LiNa2 in #164
functional: LAK
remark: doubtful: it includes the strain energy of another functional's geometry
mixing enthalpy (reference states: Li and Na, both in space group Im-3m): 37.72 meV atom⁻¹

NaLi5 in P-3m1
functional: PET-MAD-S 1.6 (machine-learned potential)
mixing enthalpy (reference states: Li and Na, both in space group Im-3m): 28.29 meV atom⁻¹